First-principles data

Compound  Space group  Theory  γ_surf [J/m2]
Co2Fe5(10-14) surface  R-3m  DFT-r2SCAN  2.8
GeN2Sc3(10-11) surface  P63/mmc  DFT-r2SCAN  1.6